* aluminum replacing hafnium paired with a vacancy of oxygen at the 180-degree domain wall on (010) in polar orthorhombic (Pca21) HfO2, tetragonal distortion in phase across the boundary, polar layers not offset, net charge +1, pair at nonpolar parent coordinates (0, 0, 0) and (-0.25, -0.25, -0.25), O site of coordination number 3, 53 Å² of boundary per pair: r2SCAN on r2SCAN+rVV10 geometries (remark: not checked against measurements; the defect partly reverses its neighbours; the wall slides freely from some places; uncorrected for its images' field, which can attract the wall) defect binding energy at the domain wall, where positive values favour binding 0.886 eV
* wurtzite AlN with a pair of Sc atoms on Al sites at the 180° domain wall on (10-10), (10-10) IDB*, defect charge q = 0, sites (0.333, 0.667, 0) and (-0.333, 0.333, 0.5) referred to the non-polar parent structure, wall area per defect 93 Å²: HSE06 on r2SCAN+rVV10 geometries (remark: not checked against measurements) defect binding energy at the domain wall, where positive values favour binding 0.050 eV, absolute difference in defect energy between the two domains 0.000 eV
* La in place of Hf at the 180° domain wall on (100) in polar orthorhombic (Pca21) Hf0.5Zr0.5O2, with the tetragonal pattern reversed and the polar layers in register, cations ordered in planes that alternate along c, charge -1, defect at (0, 0, 0) of the non-polar parent's cell, one defect per 51 Å² of wall: r2SCAN on r2SCAN+rVV10 geometries (remark: not checked against measurements; the wall slides freely from some places; uncorrected for its images' field, which can attract the wall) defect binding energy at the domain wall, where positive values favour binding 0.375 eV
* Hf_Zr at the head-to-tail 90° (011) DW in o-Hf0.5Zr0.5O2 (Pca21), a twin that exchanges b and c, by the operation (a,c,b), cations ordered in planes that alternate along a, charge 0, defect at (0.5, 0.5, 0) of the non-polar parent's cell, one defect per 75 Å² of wall: r2SCAN on r2SCAN+rVV10 geometries (remark: not checked against measurements) defect binding energy at the domain wall, where positive values favour binding -0.003 eV, absolute difference in defect energy between the two domains 0.000 eV
* Hf in place of Al at the 180° domain wall on (10-10) in wurtzite AlN, the zigzag inversion boundary IDB*, charge +1, one defect per 185 Å² of wall: r2SCAN+rVV10 (remark: not checked against measurements; uncorrected for its images' field, which can attract the wall) defect binding energy at the domain wall, where positive values favour binding 0.018 eV, absolute difference in defect energy between the two domains 0.000 eV
* wurtzite AlN with a proton bonded to N at its 180° (21-30) domain wall, IDB* wall with one kink per 2.5 unit cells, moving by kink propagation, q = +1, wall area per defect 82 Å²: PBEsol on r2SCAN+rVV10 geometries (remark: not checked against measurements; the defect partly reverses its neighbours; uncorrected for its images' field, which can attract the wall) defect binding energy at the domain wall, where positive values favour binding 0.548 eV, absolute difference in defect energy between the two domains 0.000 eV
* vacancy of oxygen at the 180-degree domain wall on (010) in polar orthorhombic (Pca21) HfO2, with the tetragonal pattern reversed and the polar layers in register, which is locally Pbca, at +1% biaxial strain across the polar axis, charge 0, defect at (0.25, 0.25, 0.25) of the non-polar parent's cell, 4-fold O site, one defect per 53 Å² of wall: r2SCAN+rVV10 (remark: not checked against measurements) defect binding energy at the domain wall, where positive values favour binding 0.006 eV, absolute difference in defect energy between the two domains 0.000 eV
* Ta replacing a host Nb atom at the 180° domain wall lying in the (11-20) plane of ferroelectric LiNbO3 (R3c), Y-type wall, q = 0, defect at (0, 0, 0) in the rhombohedral cell of the paraelectric parent, 82 Å² of wall per defect: PBEsol on r2SCAN+rVV10 geometries (remark: not checked against measurements) defect binding energy at the domain wall, where positive values favour binding 0.033 eV, absolute difference in defect energy between the two domains 0.001 eV